Simulation summary

monoclinic C6 Hf5 Nb1 in C2/m, #12 by DFT (r2SCAN) → density of electronic states g(E) within roughly 0.4 eV on either side of the Fermi level 0.165 states/eV per atom
rhombohedral Cr2 N5 Ti2 Zr1 in R3m, #160, Ni dopant on a Cr site (site 1 of 2), 1-in-8 replacement by DFT (r2SCAN) → density of electronic states g(E) within roughly 0.4 eV on either side of the Fermi level 0.256 states/eV per atom, DOS spin polarization near E$_{F}$ -15.59 %, net spin magnetization integrated over the cell 19.33 μ_B, maximum atom-resolved spin moment 2.317 μ_B
orthorhombic Ag2 Sr1 in Imma, #74, neutral vacant Ag site, cell size N$_{atoms}$ = 24 by DFT (PBE) → density of electronic states g(E) within roughly 0.4 eV on either side of the Fermi level 0.406 states/eV per atom
rhombohedral C2 Nb1 Ti1 in R$\bar{3}$m, #166, N dopant on a C site, 1-in-14 replacement by r2SCAN+rVV10 → density of electronic states g(E) within roughly 0.4 eV on either side of the Fermi level 0.314 states/eV per atom
tetragonal Cd1 Hg2 S4 Sn1 in P4/mmm, #123 by DFT (r2SCAN) (remark: doubtful) → density of electronic states g(E) within roughly 0.4 eV on either side of the Fermi level 0.166 states/eV per atom
θ-TaN in P-6m2, neutral Ta vacancy, 36-atom cell by rev-vdW-DF2 → density of electronic states g(E) within roughly 0.4 eV on either side of the Fermi level 0.192 states/eV per atom
Pt3ZnS4O2 in Amm2 by DFT (r2SCAN) → density of electronic states g(E) within roughly 0.4 eV on either side of the Fermi level 0.125 states/eV per atom
monoclinic C3 Ge6 Si1 in Cm, #8 by DFT (LDA) → density of electronic states g(E) within roughly 0.4 eV on either side of the Fermi level 0.081 states/eV per atom, excess enthalpy over a mechanical mixture of Cm Ge$_{3}$Si$_{2}$ and Cm Ge$_{3}$C$_{2}$ -10.68 meV atom⁻¹
HfNbAlC in P-3m1 by DFT (r2SCAN) → density of electronic states g(E) within roughly 0.4 eV on either side of the Fermi level 0.324 states/eV per atom
trigonal N2 Nb1 Ti1 in P3m1, #156, C dopant on a N site (next to 1 Nb and 3 Ti), 25% C doping by DFT (PBE) → density of electronic states g(E) within roughly 0.4 eV on either side of the Fermi level 0.657 states/eV per atom
tetragonal O2 Rh1 in P4$_{2}$/mnm, #136, F dopant on an O site, 12.5% F doping by DFT (PBEsol) (remark: doubtful: the average over energy may be far from the value at the Fermi level itself, and can even change the other way) → density of electronic states g(E) within roughly 0.4 eV on either side of the Fermi level 0.554 states/eV per atom
tetragonal O1 Se1 Zn2 in P$\bar{4}$m2, #115 by DFT (PBEsol) (remark: doubtful) → density of electronic states g(E) within roughly 0.4 eV on either side of the Fermi level 0.037 states/eV per atom
tetragonal Ir1 O4 W1 in I4$_{1}$md, #109, Sb dopant on an Ir site, 25% Sb doping by DFT (r2SCAN) → density of electronic states g(E) within roughly 0.4 eV on either side of the Fermi level 0.453 states/eV per atom
orthorhombic Ge1 Si3 Ta1 W1 in Amm2, #38, Sb dopant on a Si site (next to 5 Si, 2 Ta and 3 W), 1-in-18 replacement by DFT (PBE) → density of electronic states g(E) within roughly 0.4 eV on either side of the Fermi level 0.264 states/eV per atom
trigonal Pt1 Te2 in P$\bar{3}$m1, #164, neutral Pt interstitial, cell size N$_{atoms}$ = 27 by PBE+D3(BJ) → density of electronic states g(E) within roughly 0.4 eV on either side of the Fermi level 0.432 states/eV per atom
hexagonal NbB$_{2}$, Hf dopant on a Nb site, biaxial ε$_{∥}$ = +1.2% on (0001), doping level 1/8 by DFT (PBEsol) → density of electronic states g(E) within roughly 0.4 eV on either side of the Fermi level 0.311 states/eV per atom
C40 TaGe$_{2}$ by DFT (r2SCAN) → density of electronic states g(E) within roughly 0.4 eV on either side of the Fermi level 0.299 states/eV per atom
trigonal Co1 Ni1 Pd1 in P3m1, #156, Ag dopant on a Ni site, 25% Ag doping by DFT (LDA) → density of electronic states g(E) within roughly 0.4 eV on either side of the Fermi level 1.181 states/eV per atom, DOS spin polarization near E$_{F}$ -67.20 %, net spin magnetization integrated over the cell 10.19 μ_B, maximum atom-resolved spin moment 1.862 μ_B
orthorhombic Al2 Sb2 Ti1 Zr1 in F222, #22 by DFT (PBE) → density of electronic states g(E) within roughly 0.4 eV on either side of the Fermi level 0.472 states/eV per atom
RuNiSi4 in P4/mmm, Pd substituting for Ru, 1 in 4 by DFT (r2SCAN) → density of electronic states g(E) within roughly 0.4 eV on either side of the Fermi level 0.270 states/eV per atom
Hf3Zr2N5 in R-3m by DFT (PBE) → density of electronic states g(E) within roughly 0.4 eV on either side of the Fermi level 0.322 states/eV per atom
rhombohedral Nb1 S1 Se1 in R3m, #160, P dopant on a S site, 25% P doping by PBE+D3(BJ) → density of electronic states g(E) within roughly 0.4 eV on either side of the Fermi level 0.600 states/eV per atom
rhombohedral N2 Sc1 Ti1 in R$\bar{3}$m, #166, neutral vacant N site, cell size N$_{atoms}$ = 28 by DFT (PBEsol) → density of electronic states g(E) within roughly 0.4 eV on either side of the Fermi level 0.302 states/eV per atom
MgNiH2 in P4/mmm, under +1% of biaxial strain in the (001) plane (on the ordered crystal's own axes) by DFT (PBE) → density of electronic states g(E) within roughly 0.4 eV on either side of the Fermi level 0.166 states/eV per atom